Computed values

r2SCAN meta-GGA run on YZr [Pbcm] finished: EFG tensor eigenvalue Vzz for Y = 3.69 ×10²¹ V/m², ηQ(Y) = 0.98, EFG tensor eigenvalue Vzz for Zr = 3.31 ×10²¹ V/m², ηQ(Zr) = 0.51, Zr NQCC (absolute value) = 14.1 MHz, highest nuclear quadrupole resonance frequency of zirconium = 4.04 MHz